Simulation summary

With r²SCAN+SOC, we obtain for ordered AcAl0.5In0.5Te2 (#6) a hole mass (harmonic mean over directions) of 0.303 m_e and an energy of mixing from AcAlTe2 and AcInTe2 in the P21/m structure of 7.693 meV/atom.

With r2SCAN meta-GGA, we obtain for Mg4LaCd (#123) a density of states within about 0.2 eV of the Fermi level of 0.451 states/eV per atom.

With DFT (PBEsol), we obtain for HgZn4S5 (I-4) (-0.8% biaxial strain in the (001) plane) an energy relative to the unstrained cell of 0.673 meV/atom and a mean in-plane stress, positive in tension of -0.669 GPa.

Calculations on stannous telluride (SnTe) (#156) with rev-vdW-DF2 yield a density of states within about 0.2 eV of the Fermi level of 0.133 states/eV per atom and a mean Fermi velocity of 5.823 10⁵ m/s.

Calculations on YRhGe3 (#107) with DFT (PBEsol) yield a computed band gap of 0.0 eV.

Calculations on Ca2Pt3Si (#166) with HISS (remark: without LO-TO splitting) yield a top optical phonon of 266 cm-1.

With r2SCAN meta-GGA, we obtain for CaLuGaSi (Amm2) an electron-phonon coupling constant λ of 0.494 and an electrons' mean free path at 300 K of 3.504 nm.

With DFT (PBEsol), we obtain for Ba2TiNbO6 (Fm-3m) a phonon-limited resistivity at 300 K of 16 μΩ cm.